Calculated properties

With HISS, we obtain for Rb2LaSbSe4 (No. 8) a computed band gap by HISS of 1.19 eV and a computed excess of the least direct gap over the band gap by HISS of 0.89 eV.

With r²SCAN+U, we obtain for La3Br7 (No. 229) a net moment of 0.0 μB/atom.

Calculations on Cs3FeCl5 (No. 63) with r²SCAN+U yield a density of 3.62 g/cm³ and an energy above competing phases of 53 meV/atom.

With r2SCAN, we obtain for ScCo3B2 (P6/mmm) an energy of formation of -0.5 eV/atom.